Calculated properties

LAK on r²SCAN geometries run on a-Ga-Zn-O (cation ratio Ga:Zn = 2:1), Ga atom (bonded to 5 O; 2.44 Å from the defect) at interstitial H (charge +1; as a hydroxyl; nearest metals Zn at 2.3 Å, Ga at 2.4 Å, Zn at 2.8 Å, Ga at 3.0 Å and Ga at 3.1 Å) (remark: such values missed their lab check; a learned potential made the glass) finished: ⁷¹Ga quadrupole coupling C_Q (eQV_zz/h) = -11.2 MHz
r2SCAN run on a-In-Ga-O (cation ratio In:Ga = 1:5), Ga atom (bonded to 4 O; 2.97 Å from the defect) at interstitial H (charge -1; as H on metal; nearest metals In at 1.7 Å, Ga at 2.3 Å, Ga at 2.7 Å, Ga at 2.9 Å and Ga at 3.0 Å) (remark: such values missed their lab check; a learned potential made the glass; usually not the lowest form at this charge; includes a lasting rearrangement of the glass) finished: ⁷¹Ga quadrupole coupling C_Q (eQV_zz/h) = -23.1 MHz, EFG asymmetry parameter η = 0.72
LAK on r²SCAN geometries run on a-Ga-Zn-O (cation ratio Ga:Zn = 1:1), Ga atom (bonded to 4 O; 2.99 Å from the defect) at interstitial H (charge -1; as H on metal; nearest metals Zn at 1.6 Å, Zn at 1.6 Å, Ga at 2.7 Å, Ga at 3.0 Å and Ga at 3.4 Å) (remark: such values missed their lab check; a learned potential made the glass; usually not the lowest form at this charge; includes a lasting rearrangement of the glass) finished: ⁷¹Ga quadrupole coupling C_Q (eQV_zz/h) = 17.2 MHz
HSE06 on r²SCAN geometries run on a-Ga-Zn-O (cation ratio Ga:Zn = 5:1), Ga atom (bonded to 4 O at 1.80 to 1.97 Å), sample 7, generated by quenching, no defect introduced (remark: such values missed their lab check; a learned potential made the glass) finished: ⁷¹Ga quadrupole coupling C_Q (eQV_zz/h) = 24.6 MHz
r2SCAN run on amorphous In-Ga oxide (In:Ga = 1:2), Ga atom (with a share of the trapped electrons; neighbours O at 1.84 and 2.07 Å; nearest metal In at 2.75 Å; 0.8 Å from the defect) at an O vacancy with one H 2.7 Å away (charge -1; as H on metal; the missing O was bonded to 1 In and 2 Ga; the metals nearest to the vacant site are Ga at 0.8 Å, In at 2.3 Å, Ga at 2.8 Å, Ga at 3.2 Å and Ga at 3.5 Å) (remark: such values missed their lab check; a learned potential made the glass; metals trap two of the electrons, and in HSE06 such forms are almost never as stable as charge +1; the sign means little, as η is near 1) finished: ⁷¹Ga quadrupole coupling C_Q (eQV_zz/h) = -43.7 MHz, EFG asymmetry parameter η = 0.95
HSE06 on r²SCAN geometries run on amorphous In-Ga-Zn-O (In:Ga:Zn = 2:3:1), Ga atom (bonded to 5 O at 1.91 to 1.95 Å), sample 5, generated by quenching, no defect introduced (remark: such values missed their lab check; a learned potential made the glass) finished: ⁷¹Ga quadrupole coupling C_Q (eQV_zz/h) = 11.5 MHz
LAK on r²SCAN geometries run on a-Ga2O3, Ga atom (bonded to 5 O; 2.66 Å from the defect) at interstitial H (charge -1; as a hydroxyl; nearest metals Ga at 2.3 Å, Ga at 2.5 Å, Ga at 2.7 Å, Ga at 2.8 Å and Ga at 3.0 Å) (remark: such values missed their lab check; a learned potential made the glass; metals trap two of the electrons; includes a lasting rearrangement of the glass; the sign means little, as η is near 1) finished: ⁷¹Ga quadrupole coupling C_Q (eQV_zz/h) = 9.7 MHz